{"compound": "dihafnium silicide (Hf₂Si)", "space_group": "I4/mcm", "system": "(101) surface", "method": "DFT-r2SCAN", "work function φ [eV]": 3.41}
{"compound": "Bi2 S5 Te1", "space_group": "Cmcm", "method": "r2SCAN+D4", "formation enthalpy [eV/atom]": -0.17}
{"compound": "Ca1 Nb1 O3", "space_group": "Pnma", "method": "isotropic Eliashberg theory in r2SCAN", "isotropic Eliashberg Tc [K]": 0.2}
{"compound": "Co2Si", "space_group": "Pnma", "method": "DFT-r2SCAN", "compression modulus [GPa]": 235}
{"compound": "anti-Th3P4-type Tb₄Bi₃", "method": "r2SCAN+rVV10, Reuss's bound at 300 K", "Reuss bulk modulus at 300 K from dispersion-corrected r2SCAN [GPa]": 61.7}
{"compound": "Fe6 Ge6 Li1", "space_group": "P6/mmm", "method": "DFT-r2SCAN", "magnetization M [μB per atom]": 0.00}
{"compound": "Ca4 Fe9 O17", "space_group": "C2", "method": "r2SCAN+rVV10", "formation enthalpy [eV/atom]": -2.14}
{"compound": "zinc-blende cadmium sulphide", "space_group": "F4̄3m", "method": "strained cells' levels (r2SCAN, without spin-orbit coupling)", "electron deformation potential [eV]": 4.0}
{"compound": "Cl1 In5 Se5", "space_group": "P2₁/m", "method": "r2SCAN+rVV10", "calculated density [g cm⁻³]": 5.74, "decomposition energy (negative if stable) [meV/atom]": 16, "E_coh per atom [eV/atom]": 3.28}
{"compound": "Ba3WN4", "space_group": "Pbca", "method": "DFT-r2SCAN", "calculated density [g cm⁻³]": 6.24, "decomposition energy (negative if stable) [meV/atom]": -193, "E_coh per atom [eV/atom]": 5.29}
{"compound": "calcium orthostannate (Ca₂SnO₄)", "space_group": "Pbam", "method": "ensemble Monte Carlo (on r2SCAN's valleys corrected by HSE06)", "average electron velocity over the first 50 nm at 300 kV/cm [10⁷ cm/s]": 1.57, "electron drift velocity under an applied field of 300 kV/cm [10⁷ cm/s]": 1.62}
{"compound": "Ca2 Nb1 O6 Sc1", "space_group": "P2₁/c", "system": "temperature: 300", "method": "DFT-r2SCAN", "c-axis lattice thermal conductivity at 300 K from the Boltzmann transport equation with r2SCAN [W/(m K)]": 5.22}
{"compound": "Fe1 Ni2 O6 Sb1", "space_group": "R3", "method": "HSE06, on the structure from r2SCAN+U, of the electrons alone, at long wavelengths", "refractive index anisotropy (Δn)": 0.079, "refractive index": 2.167}
{"compound": "O8 Rb1 V3", "space_group": "P2₁/m", "method": "DFT-r2SCAN", "formation enthalpy [eV/atom]": -2.53}
{"compound": "ThSiO4", "space_group": "I41/amd", "method": "DFT-r2SCAN", "calculated density [g cm⁻³]": 6.65, "decomposition energy (negative if stable) [meV/atom]": -19, "E_coh per atom [eV/atom]": 7.29, "experiment": "density 6630 kg/m³ (thorite)"}
{"compound": "AgSnSe2", "space_group": "R-3m", "method": "r2SCAN+rVV10", "ωp,a [eV]": 5.06, "plasma frequency for light polarized along b [eV]": 5.06, "Drude plasma frequency for E ∥ c [eV]": 4.57, "largest principal plasma frequency [eV]": 5.06}
{"compound": "Fe3 In1 Sn2(0001) surface", "space_group": "P6/mmm", "method": "DFT-r2SCAN", "work function φ [eV]": 4.79}
{"compound": "Mn2 Ni1 O24 P6 Ti3", "space_group": "R3", "method": "Boltzmann equation in r2SCAN+U", "remark": "without scattering by spins", "κ_lat anisotropy ratio (max/min) at 300 K from BTE calculations using r2SCAN with a Hubbard U correction": 1.15, "lattice thermal conductivity along the least conductive direction at 300 K (BTE, r2SCAN+U) [W/(m K)]": 2.12, "isotropically averaged lattice contribution to the thermal conductivity at 300 K (DFT+U, r2SCAN functional) [W/(m K)]": 2.33}
{"compound": "Ba3Lu4O9", "space_group": "R3", "method": "DFT-r2SCAN", "LTC in the direction of easiest heat flow at 300 K from the phonon Boltzmann equation at the r2SCAN level [W/(m K)]": 1.63}
{"compound": "GeVO4", "space_group": "I41md", "method": "r2SCAN+U", "magnetization M [μB per atom]": 0.00}
{"compound": "Sb3 Se6 Y1(101̄) surface", "space_group": "P2₁/m", "method": "r2SCAN+rVV10", "surface energy [J m⁻²]": 0.26}
{"compound": "Ca1 O7 Ti2 Zr1", "space_group": "P1̄", "method": "DFT-r2SCAN", "shear modulus [GPa]": 92, "Young modulus [GPa]": 235}
{"compound": "Mg2GeS4", "space_group": "I-4", "method": "TASK", "theoretical bandgap [eV]": 3.59}
{"compound": "Ge1 S4 Si1", "space_group": "I4̄", "method": "ensemble Monte Carlo (on r2SCAN's valleys corrected by HSE06)", "electron drift velocity reduction from E_peak to 2E_peak [%]": 13, "peak electron drift velocity [10⁷ cm/s]": 0.88, "electric field to reach 90% of the maximum electron drift velocity [kV/cm]": 240, "Monte Carlo electron mobility along the field [cm²/Vs]": 72, "average electron energy at 100 kV/cm [eV]": 0.054, "average electron velocity over the first 50 nm at 100 kV/cm [10⁷ cm/s]": 0.499}
{"compound": "Bi10Te3", "space_group": "R-3m", "method": "HSE06+D3", "theoretical bandgap [eV]": 0.00}
{"compound": "O12 Y6 Zr1(0001) surface", "space_group": "R3̄", "method": "DFT-r2SCAN", "surface energy [J m⁻²]": 0.90}
{"compound": "Ge2 Rh4 Y1(101) surface", "space_group": "Pnma", "method": "DFT-r2SCAN", "work function φ [eV]": 4.48}
{"compound": "Ba2 Cu1 La4 O10 Pt1", "space_group": "Cmmm", "method": "derived from displacements and Berry phases for the dielectric response (r2SCAN+U)", "wavenumber of the lowest infrared-active vibration [1/cm]": 75}
{"compound": "B1 Br1 O3 Pb2", "space_group": "P321", "method": "DFT-r2SCAN", "volume [Å³/atom]": 20.9}
{"compound": "Au1 Ru2 Sc3(0001) surface", "space_group": "P3̄m1", "method": "DFT-r2SCAN", "work function φ [eV]": 3.80}
{"compound": "C2 Ti1 Zr2", "space_group": "C2/m", "method": "DFT-r2SCAN", "shear modulus [GPa]": 120, "Young modulus [GPa]": 293}
{"compound": "Fe1 Ga12 Tb4", "space_group": "Im3̄m", "method": "DFT-r2SCAN", "formation enthalpy [eV/atom]": -0.57}